Simulation summary

elementary step CH2C(C)O* + * → CH2* + CCO* on Ru(10-11) / RPBE//rev-vdW-DF2 (remark: not checked against measurements) / reaction energy (each species adsorbed separately): -0.56 eV
bare Mo(110), reaction Mo(C6H6)2 → C12H11Mo* + H* (by C-H scission) at a full inhibitor layer of aniline (bound by aniline → C6H6N* + ½ H2; 2.6 per nm²), 1.54 nm² cell / r²SCAN+rVV10 (remark: not checked against measurements; a structure isn't fully relaxed; the inhibitors move aside, over an unknown barrier) / reaction energy (from the separated reactants to the adsorbed products): 1.11 eV